DFT results

compound & symmetry & system & experiment & method & result \\
\hline
InI & Fm$\bar{3}$m, cubic & - & InI (Cmcm): density = 5310 kg/m³, cohesive energy = 2.35 eV per atom & r2SCAN meta-GGA & density 4.73 g/cm^3; formation energy with respect to competing phases 37 meV atom⁻¹; cohesive energy of the solid 2.33 eV per atom \\
Y$_{9}$HgTaW$_{5}$O$_{32}$ & P2, monoclinic & - & - & DFT (PBEsol) & density 7.31 g/cm^3; formation energy with respect to competing phases 36 meV atom⁻¹ \\
CaThSe$_{2}$ & R$\bar{3}$m, rhombohedral & - & - & r2SCAN meta-GGA & density 6.91 g/cm^3; formation energy with respect to competing phases 81 meV atom⁻¹; cohesive energy of the solid 5.21 eV per atom; N(E$_{F}$) 0.50 per eV per atom \\
BaHg & Pm$\bar{3}$m, cubic & - & - & r²SCAN+rVV10 & density 8.03 g/cm^3; formation energy with respect to competing phases -52 meV atom⁻¹; cohesive energy of the solid 2.09 eV per atom; N(E$_{F}$) 0.67 per eV per atom \\
CaPd$_{3}$B & Pm$\bar{3}$m, cubic & - & - & r2SCAN meta-GGA & density 7.88 g/cm^3; cohesive energy of the solid 4.67 eV per atom; N(E$_{F}$) 0.777 per eV per atom \\
Sc$_{2}$BeSi$_{3}$ & P6/mmm, hexagonal & - & - & r2SCAN meta-GGA & density 3.24 g/cm^3; formation energy with respect to competing phases 42 meV atom⁻¹; cohesive energy of the solid 4.88 eV per atom; N(E$_{F}$) 0.18 per eV per atom \\
Hf$_{3}$In$_{2}$P$_{2}$ & R$\bar{3}$m, rhombohedral & - & - & r2SCAN meta-GGA & density 9.35 g/cm^3; formation energy with respect to competing phases 151 meV atom⁻¹; cohesive energy of the solid 5.17 eV per atom; N(E$_{F}$) 0.70 per eV per atom \\
Ga$_{7}$AlSb$_{4}$As$_{4}$ & P$\bar{4}$2m, tetragonal & - & - & r²SCAN+rVV10 & density 5.32 g/cm^3; formation energy with respect to competing phases 31 meV atom⁻¹; cohesive energy of the solid 3.34 eV per atom \\
IrOs$_{2}$Te$_{6}$ & Pnma, orthorhombic & - & - & r2SCAN meta-GGA & density 10.34 g/cm^3; formation energy with respect to competing phases 20 meV atom⁻¹; cohesive energy of the solid 4.30 eV per atom; N(E$_{F}$) 0.23 per eV per atom \\
Zn$_{4}$Si & R$\bar{3}$m, rhombohedral & non-spin-polarized & - & r2SCAN meta-GGA & density 6.61 g/cm^3; cohesive energy of the solid 1.96 eV per atom; N(E$_{F}$) 0.227 per eV per atom \\
Ca$_{2}$Sc$_{4}$SiS$_{5}$ & P2/m, monoclinic & - & - & r2SCAN meta-GGA & density 3.13 g/cm^3; formation energy with respect to competing phases 23 meV atom⁻¹; cohesive energy of the solid 5.32 eV per atom; N(E$_{F}$) 0.24 per eV per atom \\
MgTi$_{2}$C & P6$_{3}$/mmc, hexagonal & - & - & DFT (PBEsol) & density 3.62 g/cm^3; formation energy with respect to competing phases 31 meV atom⁻¹; N(E$_{F}$) 0.76 per eV per atom \\
BaHgBi & P3m1 & - & - & r2SCAN meta-GGA & density 8.34 g/cm^3; formation energy with respect to competing phases 65 meV atom⁻¹; cohesive energy of the solid 2.32 eV per atom; N(E$_{F}$) 0.65 per eV per atom \\
AgScS$_{2}$ & I4$_{1}$md, tetragonal & - & - & r²SCAN+rVV10 & density 4.65 g/cm^3; cohesive energy of the solid 4.78 eV per atom \\
AlMoO3 & P21/m & - & - & r²SCAN+U & density 4.76 g/cm^3; formation energy with respect to competing phases 89 meV atom⁻¹ \\
AgCuB2S4 & I-4 & - & - & r²SCAN+rVV10 & density 4.45 g/cm^3; formation energy with respect to competing phases 46 meV atom⁻¹; cohesive energy of the solid 4.39 eV per atom \\
Cs$_{2}$Tl$_{2}$NiSn$_{2}$Te$_{9}$ & Fmmm, orthorhombic & - & - & r²SCAN+rVV10 & density 6.24 g/cm^3; formation energy with respect to competing phases 64 meV atom⁻¹; cohesive energy of the solid 2.98 eV per atom \\
NaMo3Te3 & P63/m & - & - & r2SCAN meta-GGA & density 6.54 g/cm^3; formation energy with respect to competing phases -59 meV atom⁻¹; cohesive energy of the solid 4.04 eV per atom \\
RbCuTeS3 & P213 & - & - & r²SCAN+rVV10 & density 3.45 g/cm^3; cohesive energy of the solid 3.30 eV per atom \\
Fe$_{4}$Sb$_{2}$O$_{9}$ & Pbam, orthorhombic & - & - & r²SCAN+U & density 5.03 g/cm^3; formation energy with respect to competing phases 12 meV atom⁻¹ \\
SrLa$_{3}$Mn$_{4}$Sn$_{4}$ & P4/nmm, tetragonal & - & - & r2SCAN meta-GGA & density 6.18 g/cm^3; formation energy with respect to competing phases 17 meV atom⁻¹; cohesive energy of the solid 3.87 eV per atom; N(E$_{F}$) 0.11 per eV per atom \\
ScTaN$_{2}$ & P6$_{3}$/mmc, hexagonal & - & - & r2SCAN meta-GGA & density 9.81 g/cm^3; formation energy with respect to competing phases -76 meV atom⁻¹; N(E$_{F}$) 0.01 per eV per atom \\
TaNb$_{2}$N$_{4}$ & P4/mmm, tetragonal & - & - & DFT (PBEsol) & density 9.06 g/cm^3; N(E$_{F}$) 0.25 per eV per atom \\
KBa$_{3}$POTe & I4mm, tetragonal & - & - & r2SCAN meta-GGA & density 4.29 g/cm^3; formation energy with respect to competing phases 29 meV atom⁻¹; cohesive energy of the solid 4.00 eV per atom \\
ScHf$_{3}$Zr$_{2}$CuTe$_{2}$ & Pnma, orthorhombic & - & - & r²SCAN+rVV10 & density 9.47 g/cm^3; formation energy with respect to competing phases 149 meV atom⁻¹; cohesive energy of the solid 5.51 eV per atom; N(E$_{F}$) 0.92 per eV per atom \\
Dy$_{6}$MgSc$_{2}$HfS$_{14}$ & P2/m, monoclinic & - & - & r²SCAN+rVV10 & density 5.22 g/cm^3; formation energy with respect to competing phases 80 meV atom⁻¹; N(E$_{F}$) 0.23 per eV per atom \\
AgScO$_{2}$ & R$\bar{3}$m, rhombohedral & - & - & r2SCAN meta-GGA & density 6.12 g/cm^3; formation energy with respect to competing phases 116 meV atom⁻¹; cohesive energy of the solid 5.53 eV per atom \\
Pa$_{3}$Tc$_{2}$PdSn$_{3}$ & P$\bar{6}$2m, hexagonal & - & - & r2SCAN meta-GGA & density 11.68 g/cm^3; formation energy with respect to competing phases 38 meV atom⁻¹; cohesive energy of the solid 5.51 eV per atom; N(E$_{F}$) 0.89 per eV per atom \\
Ti$_{4}$SnC$_{3}$ & P6$_{3}$/mmc, hexagonal & - & - & DFT (PBEsol) & density 5.89 g/cm^3; formation energy with respect to competing phases 2 meV atom⁻¹; N(E$_{F}$) 0.32 per eV per atom \\
Sb$_{4}$Se$_{3}$ & R$\bar{3}$m, rhombohedral & - & - & rev-vdW-DF2 & density 6.05 g/cm^3; formation energy with respect to competing phases 2 meV atom⁻¹; N(E$_{F}$) 0.03 per eV per atom \\
BaCo(SO$_{4}$)$_{2}$ & C2/m, monoclinic & - & - & r²SCAN+U & density 3.85 g/cm^3; formation energy with respect to competing phases 19 meV atom⁻¹ \\
Ca$_{3}$Pt$_{2}$Ga$_{2}$ & Pbcm, orthorhombic & - & - & r2SCAN meta-GGA & density 6.90 g/cm^3; formation energy with respect to competing phases -32 meV atom⁻¹; cohesive energy of the solid 4.26 eV per atom; N(E$_{F}$) 0.37 per eV per atom \\